[r²SCAN] zirconium titanium germanide (ZrTi3Ge2) in I4mm, (1 1 0) surface: surface energy = 1.80 J/m2
[r²SCAN] strontium thulium sulfide (SrTm2S4) in Pnma, (0 0 1) surface: surface energy = 0.73 J/m2
[r²SCAN] BiMgO3 in R3, (01-12) surface (remark: may be polar): surface energy = 0.65 J/m2
[r²SCAN] intermetallic ScRhAl in Pnma, (2 0 1) surface: surface energy = 1.67 J/m2
[r²SCAN] beta-strontium hafnium sulfide, (1 0 0) surface: surface energy = 0.65 J/m2
[r²SCAN+rVV10] zinc molybdenum oxide (Zn3Mo2O9) in P21/m, (1 0 -2) surface: surface energy = 0.59 J/m2
[r²SCAN] lead(II) orthovanadate (Pb3V2O8) in R-3m, (01-12) surface (remark: perhaps lowered by a distortion): surface energy = 0.34 J/m2
[r²SCAN] magnesium mercury telluride (MgHg4Te5) in I-4, (1 2 0) surface: surface energy = 0.19 J/m2